Simulation summary

- TmTl (100) [Pm-3m] on CuInS2 (110) [I-42d]: r²SCAN+rVV10 minimum distance across the interface d_min 2.50 Å, interface dipole -1.28 eV
- Pt2Si (100) [I4/mmm] on ZnSiN2 (100) [Pna21]: r²SCAN+rVV10 minimum distance across the interface d_min 1.77 Å, interface dipole 0.212 eV
- TiC (100) [Fm-3m] on Si (100) [Fd-3m]: r²SCAN+rVV10 minimum distance across the interface d_min 1.86 Å, interface dipole 0.0556 eV
- I-4 Cu2ZnSnSe4(100) on I-4 Cu2ZnSnS4(100): r²SCAN+rVV10 minimum distance across the interface d_min 2.24 Å